First-principles data

Calculations on the surface reaction HCO* → CH* + O* over η2-CuAl(001) (Al/Cu termination, b < c < a setting) with harmonic transition-state theory on RPBE//rev-vdW-DF2 yield a log10(k<sub>1</sub>/s⁻¹), forward step, T = 200 °C of 4.8, a log10(k<sub>1</sub>/s⁻¹), forward step, T = 300 °C of 6.2, a log10(k<sub>1</sub>/s⁻¹), forward step, T = 400 °C of 7.2 and a log10 k<sub>b</sub> (s⁻¹ per site, unit coverages) at 300 °C of -1.2.
With LAK ΔSCF on r²SCAN geometries, we obtain for an O atom (neighbours Ga at 1.82 Å (which has 5 O), In at 2.09 Å (5 O), In at 2.31 Å (6 O); 2.55 Å from the defect) at interstitial H (charge -1; as H on metal; nearest metals Ga at 1.7 Å, In at 1.9 Å, Ga at 3.0 Å, In at 3.2 Å and In at 3.4 Å) in amorphous indium-gallium oxide (2:1 In:Ga) (remark: not checked against measurements; a learned potential made the glass; the structure isn't a minimum in HSE06; usually not the lowest form at this charge; without the cell's charged background, about 0.2 eV higher per unit of positive charge) an O 1s binding energy relative to the average for oxygen in the defect-free film of -0.75 eV.
Calculations on Ba incorporated on the Hf sublattice (BaHf) in HfO<sub>4</sub>Zr (space group No. 4) (ordered alloy) with DD-RSH-CAM (remark: this charge state isn't settled) yield a minimum Ba–O interatomic distance in charge state -2 of 2.30 Å and an off-center distance of the Ba dopant, charge state -2 of 0.17 Å.
Calculations on an In atom (bonded to 5 O; to 6 O without the defect; 2.62 Å from the defect) at an O vacancy with two H 4.1 and 4.2 Å away (charge 0; as two H on metals; the missing O was bonded to 4 In; the metals nearest to the vacant site are In at 2.3 Å, In at 2.6 Å, In at 2.6 Å, In at 2.8 Å and Zn at 3.0 Å) in amorphous indium-zinc oxide (1:2 In:Zn) with r2SCAN meta-GGA (remark: such values missed their lab check, which had only other elements; a learned potential made the glass) yield a nuclear quadrupole interaction constant C_Q(¹¹⁵In) of 355 MHz and an electric field gradient asymmetry parameter of 0.31.
With r²SCAN+rVV10, we obtain for the band of the rock of CH3 bonded to Sn (the higher in wavenumber of 2 such; 3 modes per cell) at the reacting site before the step O-SnMe3* + H2O → O-SnMe2(OH)* + CH4 (earlier: SnMe4 binds at O-H and loses Me as CH4) on amorphous InGaZnO4 with 6.9 OH per nm² (1.2 nm² cell) (remark: such values missed their lab check in r2SCAN+rVV10; one small patch, and a learned potential made the glass) a harmonic vibrational frequency of the band's lowest mode of 786 cm⁻¹, a harmonic vibrational frequency of the band's highest mode of 798 cm⁻¹, a harmonic frequency ω seen with the IR field perpendicular to the surface plane of 789 cm⁻¹ and a harmonic vibrational frequency (E ∥ surface) of 795 cm⁻¹.
Calculations on the reaction O-Mn(iPr-amd)* + NH3 → O-Mn(NH2)* + HiPr-amd (co-reactant's ligand exchange; following O-H* + Mn(iPr-amd)2 → O-Mn(iPr-amd)* + HiPr-amd; the grafted Mn is bonded to one O and one OH of the surface; iPr-amd = N,N'-diisopropylacetamidinato) on α-cristobalite SiO2(101) with 4.9 single silanols per nm² (1.63 nm² cell) with rev-vdW-DF2//r²SCAN+rVV10 (remark: r2SCAN+rVV10 missed its lab check on barriers; a barrierless path may exist) yield an activation energy from the adsorbed state of 0.86 eV, an apparent barrier referenced to separated reactants of 0.03 eV and a reverse activation energy from the adsorbed products of 0.05 eV.
With binary-encounter-Bethe (BEB) theory on G0W0 levels//ωB97X-D3(BJ), we obtain for gaseous NbO(OMe)2 (name: dimethoxooxoniobium) (remark: not checked against measurements) a total cross section for ionization by electron impact at 50 eV of 14.9 Å², a total cross section for ionization by electron impact at 70 eV of 16.1 Å², a total cross section for ionization by electron impact at 100 eV of 16.1 Å², a total cross section for ionization by electron impact at 200 eV of 13.2 Å², a total cross section for ionization by electron impact at 500 eV of 8.02 Å² and a total cross section for ionization by electron impact at 1000 eV of 4.92 Å².
With r²SCAN on r²SCAN+rVV10 geometries, we obtain for the reaction P-O + CH3OH → P-OCH3 + H-O of one molecule with one P-O bond in borophosphosilicate glass with three B and two P to 14 Si (modelled as Si28B6P4O75) (at one 1.59 Å bond picked as typical, with the attacked P bonded to 4 O, and the leaving O to 1 P and 1 Si at an angle of 129° to the bond) (remark: the same calculation in r2SCAN+rVV10 missed its lab check on reaction energies; the glass is a bond-switching model) an overall reaction energy from the free gas molecule and guest-free glass to the product (negative if downhill) of 0.39 eV.